Calculated properties

When P-doped γ-InSe (space group R3m), 3.12% P on the Se sublattice, 5.3×10²⁰ cm⁻³ (layered bulk, q = 0 dopants in a periodic supercell, site adjacent to 3 In on the −z side of its layer, cell fixed at the host r2SCAN+rVV10 lattice, dopant site 3m, spin-orbit coupling not included) is calculated with LAK on r²SCAN+rVV10 geometries (remark: the same calculation in HSE06 missed its lab check; another form is close in energy, and other methods may prefer it), the shift of the absorption onset to higher energy on adding as many holes to the rigid bands of the undoped host is 0.598 eV, the hole optical mass from rigid-band filling of the pure host to the same carrier concentration is 0.560 mₑ and the unscreened plasma frequency ħω_p (rigid-band model of the undoped host, same hole density) is 1.14 eV.

We ran RPBE on r²SCAN geometries on a potassium dopant on a tungsten site in tungsten silicide [I4/mmm, No. 139] (rich limits from the elemental reference phases or the onset of spontaneous vacancy formation, neglecting secondary compound phases) (remark: not checked against measurements; may not be converged with the cell's size) and found that its K impurity formation energy in the W-rich limit, referenced to bulk K is 7.89 eV and its K impurity formation energy in the Si-rich limit, referenced to bulk K is 6.98 eV.

When loss of one H atom from adsorbed CH3NH to the surface, forming CH3N* and H*, on Al-terminated Ni2Al3(10-11) is calculated with optB88-vdW//rev-vdW-DF2 (remark: the same calculation in rev-vdW-DF2 missed its lab check), the activation barrier relative to the adsorbed reactant is 1.49 eV.

We ran HSE06+D3(BJ)//r²SCAN+rVV10 on Pt_2 cluster on β-Si3N4(10-10) with 4.5 NH2 and 4.5 NH groups per nm² (lowest-energy geometry found, no chemical reaction with the support) (remark: the same calculation in r2SCAN+rVV10 missed its lab check; may include a change of the surface itself; a lower flat form between the capping groups may have been missed) and found that its E_b = (E_slab + n E_atom − E_cluster/slab)/n is 2.99 eV.

When the reaction Ni(CO)4* → Ni(CO)3* + CO* on Ni-terminated δ-Ni2Si(100) (axes b < a < c) precovered with 3.8 CO per nm² (surface cell area 1.05 nm²) is calculated with harmonic transition-state theory on RPBE//rev-vdW-DF2 (remark: the layer rearranges into a higher form than its reference, and a lower one may exist; it may split as it lands; only an estimate, as no saddle converged; may be too fast, as any rise to the separated fragments isn't counted), the 200 °C forward rate constant, log10(k/s⁻¹) is 11.9, the 300 °C forward rate constant, log10(k/s⁻¹) is 12.0 and the 400 °C forward rate constant, log10(k/s⁻¹) is 12.1.

We ran PBEsol + non-self-consistent spin-orbit coupling on rescaled r²SCAN geometries on a free-standing (110) slab, 1.12 nm thick, of wolfram [Im-3m, No. 229] (5-atomic-layer slab, ordered O adsorption on the top side at a coverage of 7 × 10¹⁴ atoms/cm², conduction along [001] at 300 K) (remark: not checked against measurements) and found that its ballistic conductance per unit width at E − E_F = -0.2 eV is 10.8 G₀/nm, its ballistic conductance per unit width at E − E_F = -0.1 eV is 10.5 G₀/nm, its ballistic conductance per unit width at E − E_F = +0.1 eV is 11.2 G₀/nm and its ballistic conductance per unit width at E − E_F = +0.2 eV is 11.0 G₀/nm.

We ran DFT-r2SCAN on the substitutional-interstitial W-H pair (W on the Mo site) in molybdenum [Im-3m, No. 229] (108-site cell, 4.80 Å separation, no common host neighbours, H with 4 Mo neighbours) and found that its relaxation volume change ΔV_rel on pairing is 0.0 Å³, its max. displacement of a matrix atom is 0.08 Å, its Bader charge on W is -0.16 e, its shortest W-Mo interatomic distance is 2.73 Å, its off-center displacement of W is 0.01 Å and its Bader charge on H is -0.53 e.

When the sulfur–vacancy pair in diamond-cubic germanium [Fd-3m, No. 227] (minimum-energy configuration at every charge state) is calculated with DFT-HSE06, the ΔE_f (q = +1, E_F = E_VBM) at a hydrostatic volume change ΔV/V_0 = -1.5% is -112 meV, the ΔE_f (q = +1, E_F = E_VBM) at a hydrostatic volume change ΔV/V_0 = +1.5% is 89 meV, the ΔE_f at -2% biaxial strain in the (001) plane, lowest-energy defect orientation, q = +1, E_F = E_VBM is -304 meV, the change in defect formation energy at -1% strain under uniaxial stress along [110] for charge state +1, most favorable orientation, Fermi level at the VBM is -115 meV and the change in defect formation energy at +1% strain under uniaxial stress along [110] for charge state +1, most favorable orientation, Fermi level at the VBM is 15 meV.

When Hf(HCl)(NH2)Cl* formation from Hf(NH3)Cl2* on Hf/N-terminated HfN(100) is calculated with optB88-vdW//rev-vdW-DF2 (remark: this method puts whole depositions too far uphill), the reaction energy at infinite separation of the adsorbed species is 1.57 eV.

We ran HSE06 ΔSCF on r²SCAN geometries on a Zn atom (neighbours O at 1.89, 1.89, 1.91 and 2.47 Å; nearest metal Zn at 3.02 Å) in amorphous ternary oxide containing indium and zinc in a mole ratio of 2 to 1 (sample 3, generated by quenching, no defect introduced) (remark: not checked against measurements; a learned potential made the glass) and found that its Zn 2p core-level shift (CLS) from the mean Zn binding energy in the pristine film is 0.54 eV.

We ran DFT-HSE06 on a tin dopant on a tellurium site in rhombohedral bismuth(III) telluride (6c site, 3 Bi and 2 Te neighbors at an average distance of 3.36 Å) and found that its nearest-neighbour distance d_NN of Sn (neighbour: Bi), charge -2 is 3.05 Å and its Sn off-site displacement, q = -2 is 0.45 Å.

We ran HSE06 ΔSCF on r²SCAN geometries on an In atom (neighbours O at 2.06, 2.12, 2.14, 2.21 and 2.29 Å; nearest metal In at 3.12 Å; 2.2 Å from the defect) at an O vacancy (charge +2; the missing O was bonded to 2 In and 1 Ga; nearest metals In at 2.2 Å, In at 2.3 Å, Ga at 2.8 Å, Ga at 3.3 Å and Ga at 3.5 Å) in amorphous ternary oxide containing indium and gallium in a mole ratio of 1 to 2 (remark: not checked against measurements; a learned potential made the glass; includes a lasting rearrangement of the glass; without the cell's charged background, about 0.2 eV higher per unit of positive charge) and found that its In 3d core-level shift (CLS) from the mean In binding energy in the pristine film is 0.67 eV.

We ran DFT-r2SCAN on an O atom (bonded to 2 In and 1 Ga; 3.70 Å from the defect) at interstitial H (charge -1; as a hydroxyl; nearest metals Ga at 2.3 Å, In at 2.7 Å, In at 2.8 Å, In at 2.9 Å and In at 3.1 Å) in amorphous In-Ga oxide (In:Ga = 3:1) (remark: such values missed their lab check; a learned potential made the glass; metals trap two of the electrons, and in HSE06 such forms are almost never as stable as charge +1; includes a lasting rearrangement of the glass) and found that its C_Q(¹⁷O) is 5.54 MHz and its asymmetry parameter of the nuclear quadrupole interaction is 0.36.

When the reaction Ti(N(CH3)2)Cl* → TiCl* + N(CH3)2* on Si/Ti-terminated C54-TiSi2(131) (axes a < b < c) is calculated with harmonic transition-state theory on r²SCAN+rVV10//rev-vdW-DF2 (remark: the same calculation in rev-vdW-DF2 missed its lab check on barriers; the saddle has no imaginary mode on a rigid slab), the 200 °C forward rate constant, log10(k/s⁻¹) is -2.5, the 300 °C forward rate constant, log10(k/s⁻¹) is 0.2, the 400 °C forward rate constant, log10(k/s⁻¹) is 2.1 and the log₁₀(k_−1/s⁻¹), reverse step, per site with θ = 1 for each reacting adsorbate, T = 300 °C is 9.7.

We ran DFT-r2SCAN on an In atom (bonded to 6 O; 3.94 Å from the defect) at an O vacancy (charge +2; the missing O was bonded to 2 In, 1 Ga and 1 Zn; nearest metals In at 2.3 Å, In at 2.6 Å, Zn at 2.7 Å, Ga at 2.7 Å and In at 3.4 Å) in amorphous In-Ga-Zn oxide (In:Ga:Zn = 2:3:1) (remark: not checked against measurements; a learned potential made the glass; without the cell's charged background, about 0.2 eV higher per unit of positive charge; with the core hole its sign may differ) and found that its In 1s BE shift (initial state only) vs. mean In BE of the defect-free film is 0.31 eV and its In 1s binding energy shift without final-state effects, relative to the same atom in the absence of the defect is 0.09 eV.

We ran RPBE-D3//r²SCAN+rVV10 on SiMe3Cl adsorbed on AlN(0001), with OH on three in four of the top Al atoms and H2O on the rest (molecularly adsorbed at 1.00 per nm²) (remark: not checked against measurements; the slab has an unscreened polarization field; the surface is metastable, as it has a lower form) and found that its electronic adsorption energy ΔE_ads, exothermic negative is -0.43 eV.

We ran optB88-vdW on rev-vdW-DF2 geometries on an ordered monolayer of the phosphonic acid C6H2F5O3P (R-PO(OH)2 → RPO3H* + H*, R = pentafluorophenyl, H* on a surface anion) on adsorbate-free rutile-type SnO2(110) (packing density 1.86 molecules/nm², 2 per supercell) (remark: not checked against measurements; sensitive to the slab's thickness; protons moved, so the layer isn't quite the equation's product) and found that its ΔE_rxn per molecule (vs uncoated surface + gas, negative if favourable) is -4.27 eV.

We ran DFT-HSE06 on a Ga vacancy with added 2 H near the interface of Al2O3 on GaN(0001) (at a depth of 3.4 Å in GaN, measured from interface 1 between its Ga face (0001) and Al2O3) (remark: one site in one model; the defect moves or rebonds away from this site; includes a wider rearrangement of the stack; not checked against measurements) and found that its binding energy against dissociation into 2 free H atoms (positive = bound), with charge +4 conserved is 7.57 eV, its binding energy against dissociation into 2 free H atoms (positive = bound), with charge +3 conserved is 7.59 eV, its binding energy against dissociation into 2 free H atoms (positive = bound), with charge +2 conserved is 8.00 eV, its binding energy against dissociation into 2 free H atoms (positive = bound), with charge +1 conserved is 9.27 eV and its binding energy of 2 H atoms with respect to free atoms, positive for bound, Fermi level at the middle of the GaN band gap is 9.07 eV.

When a single C adatom on bare InP(110) is calculated with HSE06+D3(BJ)//r²SCAN+rVV10 (remark: not checked against measurements; the adatom is metastable, as it's lower once it enters or rearranges the surface), the adatom adsorption energy E_ads (gas-phase atom as zero, negative if bound) is -3.938 eV.

When an arsenic dopant on an oxygen site in zincite (zinc(II) oxide) (spin-polarized, total moment 0 μB at charge state +5 and 1 μB at charge state +4, not the lowest-energy structure but a metastable one at charge state +5) is calculated with DD-r²SCAN + one-dimensional multiphonon theory with HSE06 coupling (remark: it has rearranged away from the named sites; one charge is never the lowest (negative U); the same atoms are lower as another defect; an unsure charge correction; one vibration describes it poorly; from an extrapolated curve; other routes probably dominate; such values missed their lab check badly, and real capture can be far faster), the direct multiphonon-emission cross section for conduction-band electron capture at room temperature, q = +5 is 3.1e-14 cm².

When the reaction Si2H6* → SiH3SiH2* + H* on Si-terminated MnP-type RhSi(011) (axes b < a < c) precovered with 12.6 Si per nm² (1.58 nm² cell) is calculated with optB88-vdW//rev-vdW-DF2 (remark: the same calculation in rev-vdW-DF2 missed its lab check on clean surfaces' barriers; the search may have missed a lower arrangement of the layer), the activation barrier relative to the adsorbed reactant is 0.40 eV, the reverse activation barrier from the separately adsorbed products is 1.15 eV and the apparent activation energy relative to the gas-phase reactant is -0.12 eV.

We ran ωB97M-V/SMD//B3LYP-D4 on H3PO4-mediated Si–N bond cleavage in the Si(NHSiH3)2(NH2)-NH2 cluster model of SiN_x in water (1 M etchant, 3 more waters treated explicitly, associative channel) (remark: this method missed its lab check; rough, as its top isn't a saddle; ωB97M-V's Si-N barriers are far below those from measured etch rates) and found that its ΔG‡(25 °C, largest rise from reactants or any earlier minimum) is 13.6 kJ mol⁻¹ and its log10 of the Eyring rate constant per bond (s⁻¹) at 25 °C and 1 M etchant is 10.4.

When (Mg, Ti)-codoped w-GaN with Mg on 16.7% and Ti on 16.7% of cation sites ((0001) film, ε_xx = ε_yy = +2%, single SQS cell (Ga32Mg8Ti8N48), lowest unconstrained switching pathway found, 48 f.u. switched) is calculated with HSE06 on r²SCAN+rVV10 geometries, the calculated bandgap energy (at the transition state) is 2.83 eV.

When the transition state of the gas-phase silylation Ni(tmeda)Cl2 + SiH2Cl2 → Ni(SiHCl2)(tmeda)Cl + HCl (singlet path; tmeda: tetramethylethylenediamine) is calculated with ωB97X-D3(BJ) (remark: spin-contaminated), the unsigned imaginary frequency ν_i is 797 cm-1, the r(Ni–H) for the extra bond linking the two reactants is 1.57 Å, the bond order (Mayer) of the additional Ni···H bonding interaction between the reactants is 0.33, the r(Cl–Si) for the extra bond linking the two reactants is 2.58 Å, the bond order (Mayer) of the additional Cl···Si bonding interaction between the reactants is 0.32 and the Hirshfeld group charge Q of the atoms originating from the first reactant is 0.09 e.

When the SiH2Cl2* → SiHCl2* + H* step on Si-terminated NiSi2(111) at a CH2CHCH2 precoverage of 5.2 nm⁻² (surface cell area 1.15 nm²) is calculated with rev-vdW-DF2 (remark: the layer has a lower arrangement that the search missed; the barrier may be too high, as the path starts above the reactants' lowest state; the surface itself rearranges; the layer rearranges into a higher form than its reference, and a lower one may exist; the search may have missed a lower arrangement of the layer), the transition-state Si–H bond length for the bond being broken is 1.63 Å, the TS imaginary mode frequency with a frozen slab (absolute value) is 328 cm-1, the q_Bader(ads) at the TS is -0.33 e and the ZPE(TS) − ZPE(reactant state) is -0.09 eV.

We ran TASK on V_O near the a-Y2O3/a-SiO2 interface (mixed Si/Y coordination (2 Si, 1 Y), 0.2 Å inside a-SiO2 from interface 1) (remark: one site in one model; a metastable level in HSE06; not converged with the cell's size; the same calculation in HSE06 missed its lab check) and found that its ε(+2/+1) − E_VBM, a-Y2O3 is 1.52 eV.

We ran DFT-r2SCAN on a Zn atom (with a share of the trapped electrons; neighbours O at 1.96, 2.07 and 2.16 Å; nearest metal Ga at 2.42 Å; 1.78 Å from the defect) at an O vacancy with one H 2.2 Å away (charge -1; as H on metal; the missing O was bonded to 1 In, 1 Ga and 2 Zn; the metals nearest to the vacant site are Ga at 1.7 Å, Zn at 1.8 Å, Zn at 2.3 Å, In at 2.4 Å and Zn at 2.9 Å) in amorphous InGaZnO4 cooled from the melt at 3 K/ps (remark: such values missed their lab check; a learned potential made the glass; metals trap two of the electrons, and in HSE06 such forms are almost never as stable as charge +1) and found that its ⁶⁷Zn quadrupole coupling constant (C_Q) is 23.3 MHz and its asymmetry parameter of the nuclear quadrupole interaction is 0.69.

We ran rev-vdW-DF2 on the reaction Cu(cyclo[CH2CH2CHCHCH2CHCHCH])(hfac)* → Cu(hfac)* + cyclo[CH2CH2CHCHCH2CHCHCH]* on Al/Cu-terminated η2-CuAl(001) (axes b < c < a) (hfac: hexafluoroacetylacetonate) (remark: this method missed its lab check; close to its periodic image, so may depend on the cell's size; no saddle, and the path may rise further) and found that its top of the proposed energy profile, referenced to the adsorbed reactant is 0.21 eV.

We ran r²SCAN ΔSCF on Si on Y's site next to Zr on Y's site in cubic Y2O3 [Ia-3] (charge 0, on the Y site with 6 O at 2.25 to 2.33 Å, atom: Zr with 6 O at 2.04 to 2.25 Å, part of the defect) (remark: such values missed their lab check, which had only other elements; less sure, as charge may have moved towards the hole) and found that its Zr 3d core-level binding energy shift relative to substitutional Zr on the Y site in charge state +1 is -0.60 eV and its core-hole screening contribution to the Zr 3d binding-energy shift with respect to substitutional Zr_Y with charge +1 is 0.01 eV.

When aqueous Zr-O scission with H3PO4 as the etching species (Zr(OH)F2-OZr(OH)3 cluster for ZrO2) (3 added explicit waters, c(etchant) = 1 mol/L, via initial addition of the new group to the metal) is calculated with PBE0-D3(BJ)/SMD//B3LYP-D4 (remark: this method missed its lab check; the metal has fewer neighbors than in many solids, so may react far more easily than its film; the metal may hold too few waters; ωB97M-V's barriers on metals are below measured ones; forms with a further bridge, which can be much lower, were left out), the ΔG‡(25 °C, largest rise from reactants or any earlier minimum) is 52.6 kJ mol⁻¹ and the log10 of the Eyring rate constant per bond (s⁻¹) at 25 °C and 1 M etchant is 3.6.

We ran rev-vdW-DF2 on the reaction IrF6* → IrF5* + F* on Ir(111) precovered with 15.5 Zn per nm² (1.03 nm² cell) (remark: this method missed its lab check on clean surfaces' barriers) and found that its activation barrier relative to the adsorbed reactant is 0.19 eV and its apparent activation energy relative to the gas-phase reactant is -3.42 eV.

We ran DFT-HSE06 on interstitial Ge near the interface of HfO2/SiO2 on Si0.75Ge0.25(001) strained to Si (0.9 Å into the Si0.75Ge0.25 from interface 4, the lower (001) face of Si0.75Ge0.25 against SiO2, bonded to 3 O at charge +2, bonded to 2 Si at charge -1, Fermi level at the VBM of Si0.75Ge0.25, against Ge) (remark: one site in one model; not checked against measurements) and found that its ΔH_f (q = +1) is 2.29 eV, its ΔH_f (q = 0) is 2.10 eV and its ΔH_f (q = -1) is 3.79 eV.